{"formula": "intermetallic MnPt3Ga2", "sg": "C2/m", "xc": "DFT-r2SCAN", "first-neighbor distance r(Pt–Ga) [Å]": 2.59, "first-neighbor distance r(Mn–Pt) [Å]": 2.70}
{"formula": "KAlWO5 (potassium aluminum tungsten oxide)", "sg": "C2/c", "xc": "DFT-r2SCAN", "energy separation between the two highest valence bands [eV]": 0.02}
{"formula": "C13H13ClN2O", "sg": "P-1", "xc": "r2SCAN+rVV10", "electron effective mass along a direction 2° from [100] [m_e]": 2.5, "me* (5° from [01−1]) [m_e]": 8.3, "me* (20° from [111]) [m_e]": 14}
{"formula": "SmDyNBrCl2", "sg": "C2/m", "xc": "r2SCAN+rVV10", "N-site Vzz [×10²¹ V/m²]": 1.78, "(Vxx − Vyy)/Vzz at the N site": 0.27, "magnitude of the N quadrupole coupling constant [MHz]": 0.879, "highest ν_NQR(N) [MHz]": 0.718, "Br-site Vzz [×10²¹ V/m²]": 3.30, "(Vxx − Vyy)/Vzz at the Br site": 0.95}